Within DFT-r2SCAN, a Ti dopant on a Ni site in CuAu-type NiPt (sublattice concentration 1/16) is found to have a length of lattice vector a of 2.713 Å, a cell parameter along the c axis of 3.594 Å, a ⟨d⟩ from the doped site to its 12 NNs of 2.669 Å and an atomic volume change ΔΩ/Ω_0 of 0.843 %.
Within DFT-r2SCAN, a Ni dopant on a Cu site in Au4 Cu1 Sn3 (space group #187) (sublattice concentration 1/4) is found to have a length of lattice vector a of 4.165 Å, a cell parameter along the c axis of 11.40 Å, a ⟨d⟩ from the doped site to its 6 NNs of 2.705 Å and an atomic volume change ΔΩ/Ω_0 of -0.356 %.
C1 Ge1 Si6 (space group #38) was studied in DFT-r2SCAN, where its length of lattice vector a equals 3.668 Å, its lattice constant b equals 7.400 Å and its cell parameter along the c axis equals 10.44 Å.
A Ge dopant on an As site in ordered Ga0.75Al0.25P0.5As0.5 (space group #38) (sublattice concentration 1/8) was studied in DFT-r2SCAN, where its length of lattice vector a equals 3.908 Å, its lattice constant b equals 7.883 Å, its cell parameter along the c axis equals 11.20 Å, its ⟨d⟩ from the doped site to its 4 NNs equals 2.433 Å and its atomic volume change ΔΩ/Ω_0 equals 0.204 %.
Pt2 Rh1 Zn1 (space group #65) was studied in DFT-r2SCAN, where its length of lattice vector a equals 5.516 Å, its lattice constant b equals 7.593 Å and its cell parameter along the c axis equals 2.741 Å.
Sc2AgGa2 (space group C2/m) was studied in DFT-r2SCAN, where its length of lattice vector a equals 10.34 Å, its lattice constant b equals 4.247 Å and its cell parameter along the c axis equals 9.777 Å.
A Ge dopant on a N site in C1 Cd1 N2 (space group #166) (sublattice concentration 1/16) was studied in DFT-r2SCAN, where its length of lattice vector a equals 3.630 Å, its cell parameter along the c axis equals 14.79 Å, its average distance from the dopant site to its nearest neighbor equals 1.817 Å and its atomic volume change ΔΩ/Ω_0 equals 6.471 %.
Within r²SCAN+D3(BJ), 4H-NbSe2 (space group #187) is found to have a length of lattice vector a of 3.460 Å and a cell parameter along the c axis of 25.31 Å. In the lab, it shows a = 3.44, c = 25.24 Å (4Ha).
Ba1 O6 Pb1 Sn2 (space group #123) was studied in DFT-r2SCAN, where its length of lattice vector a equals 4.110 Å, its cell parameter along the c axis equals 8.210 Å, its volumetric mass density equals 8.117 g cm⁻³, its ⟨d_NN⟩ equals 2.219 Å and its average distance from Ba to its 12 nearest neighbors equals 2.916 Å.
Ir1 Ta2 W2 (space group #139) was studied in DFT-r2SCAN, where its length of lattice vector a equals 3.230 Å, its cell parameter along the c axis equals 15.71 Å, its volumetric mass density equals 18.68 g cm⁻³, its ⟨d_NN⟩ equals 2.758 Å and its average distance from W to its 14 nearest neighbors equals 2.957 Å.
A Ca dopant on a Dy site in Dy1 O2 Rb1 (space group #166) (sublattice concentration 1/7) was studied in DFT-PBEsol, where its length of lattice vector a equals 3.455 Å, its cell parameter along the c axis equals 19.28 Å, its ⟨d⟩ from the doped site to its 6 NNs equals 2.392 Å and its atomic volume change ΔΩ/Ω_0 equals -0.611 %.
As substituting for Ge in Pd6Cu2Ge (space group C2/m) (1 in 4) was studied in DFT-r2SCAN, where its length of lattice vector a equals 8.276 Å, its lattice constant b equals 3.987 Å, its cell parameter along the c axis equals 7.913 Å, its ⟨d⟩ from the doped site to its 12 NNs equals 2.732 Å and its atomic volume change ΔΩ/Ω_0 equals 0.302 %.